Computed values

formula, space group, functional, D_calc [g/cc], mean NN distance [angstrom], length of lattice vector a [angstrom], unit cell dimension c [angstrom], avg. NN distance at the Ti site (3 neighbors) [angstrom]
hexagonal ScTiInC, "P-6m2, No. 187", GGA-PBEsol, 5.668, 2.393, 3.191, 14.60, 2.111